First-principles data

## wurtzite GaN containing 8.33 at.% lanthanum relative to total cations, (0001) film at +2% biaxial strain, one quasi-random Ga44La4N48 cell, single domain
r²SCAN+rVV10 results
remark: not checked against measurements
elastic constant C$_{11}$: 277 GPa
elastic constant C$_{12}$: 106 GPa
elastic constant C$_{13}$: 94 GPa
elastic constant C$_{33}$: 311 GPa
elastic constant C$_{44}$: 84 GPa